Computed values

PBEsol run on BaSrTiRuO₆ (F4̄3m), [111] axis strained uniaxially by +4.5% finished: density of states within about 0.2 eV of the Fermi level = 0.278 states/eV per atom, spin polarisation near the Fermi level = -56.49 %, largest spin moment on one atom = 1.143 μB, energy relative to the unstrained cell = 18.07 meV/atom, uniaxial stress, positive in tension = 10.52 GPa
HISS run on Mg4Sn3 (Immm), at 1.5 GPa finished: density of states within about 0.2 eV of the Fermi level = 0.296 states/eV per atom
LDA run on InB₃P₃As (Cm), external pressure of 4 GPa finished: density of states within about 0.2 eV of the Fermi level = 0.059 states/eV per atom
rVV10 run on SnTiSSe3 (Pm) finished: density of states within about 0.2 eV of the Fermi level = 0.285 states/eV per atom, shear modulus (Hill average) = 14.36 GPa, Young's modulus (Hill average) = 37.04 GPa, Poisson's ratio (Hill average) = 0.290
HSE06 run on VCo2Ge (Fm-3m) finished: density of states within about 0.2 eV of the Fermi level = 0.310 states/eV per atom, spin polarisation near the Fermi level = 100 %, elastic constant C13 = 181.1 GPa, elastic constant C33 = 277.2 GPa, elastic constant C44 = 37.43 GPa, largest spin moment on one atom = 1.355 μB
r²SCAN+D3(BJ) run on AsSb (P2₁/m) finished: density of states within about 0.2 eV of the Fermi level = 0.158 states/eV per atom, mean Fermi velocity = 5.759 10⁵ m/s, energy relative to the C2/m structure = 76.08 meV/atom
BLYP run on Sc₃RuIr₂Al₃ (P6̄2m), [0001] axis strained uniaxially by -3.6% finished: density of states within about 0.2 eV of the Fermi level = 0.783 states/eV per atom
PBEsol run on CoPtNi₂Si₄ (I4mm), ε_biax = +2.4% in the (001) plane, all other strains zero finished: density of states within about 0.2 eV of the Fermi level = 0.397 states/eV per atom, energy relative to the unstrained cell = 17.25 meV/atom, mean in-plane stress, positive in tension = 8.937 GPa
HLE17 run on Ni₂PtAl₃ (P3m1) finished: density of states within about 0.2 eV of the Fermi level = 0.433 states/eV per atom
LDA run on Ca₈Co (Fm3̄m), [110] axis strained uniaxially by -1.5% (remark: doubtful) finished: density of states within about 0.2 eV of the Fermi level = 0.807 states/eV per atom
r2SCAN run on LaTa₂Ge₂ (I4/mmm), ε_biax = -0.75% in the (100) plane finished: density of states within about 0.2 eV of the Fermi level = 0.297 states/eV per atom, energy relative to the unstrained cell = 1.158 meV/atom, mean in-plane stress, positive in tension = -1.067 GPa
OFR2 run on CaFeAgSi₂ (I4̄m2) (remark: not the ground state) finished: density of states within about 0.2 eV of the Fermi level = 0.664 states/eV per atom, spin polarisation near the Fermi level = -30.80 %, largest spin moment on one atom = 2.135 μB
LDA run on ZnIrF6 (R-3) finished: density of states within about 0.2 eV of the Fermi level = 0.850 states/eV per atom, spin polarisation near the Fermi level = -79.20 %
BLYP run on PdPtNi₆ (P6̄m2), ISPIN = 1 finished: density of states within about 0.2 eV of the Fermi level = 2.985 states/eV per atom
HSE06 run on RhPdAs (P6̄2m) finished: density of states within about 0.2 eV of the Fermi level = 0.174 states/eV per atom
r²SCAN+rVV10 run on TaIr₃Mg₂ (P4/mmm), external pressure of 5 GPa finished: density of states within about 0.2 eV of the Fermi level = 0.332 states/eV per atom